Computed values

transition-state theory on r2SCAN+rVV10 (no better than guessing on published processes) gives the initial uptake of methylsilane with no inhibitor on Si(100)-(2×1), with one H on each dimer atom versus amorphous SiO2 with 4.1 OH per nm² (precursor at 10 Pa) (remark: this method missed its lab check on sticking probabilities; first steps on ideal surfaces, not a film's selectivity; one patch of a glass that a learned potential made; the slab has a lower form; this approach missed its lab check on selectivity) a log10 of the uptake rate on H-terminated Si over that on SiO2 (400 °C) of -6.6, a log10 of the uptake rate on H-terminated Si over that on SiO2 (500 °C) of -5.5 and a log10 of the uptake rate on H-terminated Si over that on SiO2 (600 °C) of -5.2.